Formula  Symmetry  Case  Method  Remark  Result
ordered CdSe0.75S0.25  P-43m  -  r2SCAN+rVV10  -  mean atomic volume 27.5 Å^3/atom
Ni4AlGe3  R3  u: 5.9, double counting: fixed, bands: pbesol, kelvin: 600  PBEsol+DMFT at 600 K with U = 5.9 eV and a fixed double counting  -  magnetic-ion character at the poorer band edge in DMFT, set to 0 if gapless or if a wide band determines the gap 0.00 %
calcium ruthenium oxide Ca3RuO6  P21/c  -  r2SCAN  the magnetic order is undecided  maximum local moment m_max 1.11 μ_B; spontaneous magnetization 0.18 T; energy change from FM to the most stable non-FM ordering 4 meV per magnetic atom
lithium lanthanum iron oxide LiLa2FeO6  R-3  -  r2SCAN+U  -  maximum local moment m_max 2.65 μ_B; spontaneous magnetization 0.00 T; energy change from FM to the most stable non-FM ordering -9 meV per magnetic atom
intermetallic Ti6PtIn  Fm-3m  -  r2SCAN  the magnetic order is undecided  maximum local moment m_max 0.59 μ_B; spontaneous magnetization 0.00 T; abs(P(E_F)) 0.00 %; energy change from FM to the most stable non-FM ordering -11 meV per magnetic atom
SrNi2(AsO4)2  R-3  -  r2SCAN+U  -  maximum local moment m_max 1.71 μ_B; spontaneous magnetization 0.00 T; energy change from FM to the most stable non-FM ordering -4 meV per magnetic atom
chalcopyrite CdSnAs2  -  -  the RPA on a second structure type (on r2SCAN's orbitals)  -  E_rel (α-NaFeO2 type, RPA) 162 meV atom⁻¹; abs(ΔE_RPA) relative to the alpha-NaFeO2-type phase 162 meV atom⁻¹
intermetallic ErAgSn  P-62m  -  r2SCAN  -  compression modulus 82 GPa